Computed values

Calculations on Mn replacing Ti in rutile TiO2 (P42/mnm, no. 136) (charge +1, spin 2, about C1 symmetry, nucleus: Mn with 6 O at 1.86 to 1.96 Å, part of the defect and with the most spin) with r2SCAN on HSE06 geometries (remark: a lower, rearranged state exists) yield a spin density integrated over the atom's Voronoi cell of 2.729 electrons.